DFT results

compound & symmetry & system & method & d$_{max}$ from Sr to its first coordination shell [angstrom] & strain perpendicular to the (001) plane [%] \\
\hline
strontium molybdenum trioxide & Imma, No. 74 & (001) plane strained biaxially by -1.6% & r2SCAN & 3.028 & 1.518 \\